Computed values

formula  symmetry  system  functional  remark  ZPL position for hole capture by a center of charge +1 [eV]  relaxation energy for hole capture in charge state +1 [eV]  ⟨ħω⟩ (h⁺ capture, initial q = +1) [meV]  Huang–Rhys factor (lower bound) for hole capture in the +1 charge state  classical barrier ΔEb for non-radiative hole capture in the +1 charge state [eV]  peak photon energy emitted if hole capture by the +1 charge state is radiative [eV]
Al7BN8  Cm  interstitial Si, an ordered alloy  DFT-HSE06  a lower state may be missing; not converged with the cell's size; this method missed its lab check on levels  3.18  0.97  101  9.5  1.27  2.22